Simulation summary

r²SCAN run on PtPdLi₂ (P-6m2) finished: hyperbolic bandwidth = 1.52 eV, metric chroma (C*) = 2, CIELAB L* = 80, a* = 0.00, colour coordinate b* = 2, minimum plasma frequency over polarization directions = 3.30 eV
r²SCAN+rVV10 run on ReZr (Pm-3m) finished: hyperbolic bandwidth = 0.00 eV, metric chroma (C*) = 6, CIELAB L* = 70, a* = -3, colour coordinate b* = -5, minimum plasma frequency over polarization directions = 7.86 eV
r²SCAN run on Rh₂ThSi₂ (I4/mmm) finished: hyperbolic bandwidth = 0.00 eV, metric chroma (C*) = 3, CIELAB L* = 74, a* = 2, colour coordinate b* = 2, minimum plasma frequency over polarization directions = 3.54 eV
r²SCAN run on YPt2Al2 (P4/nmm) finished: hyperbolic bandwidth = 0.00 eV, metric chroma (C*) = 15, CIELAB L* = 81, a* = -2, colour coordinate b* = 15, minimum plasma frequency over polarization directions = 2.68 eV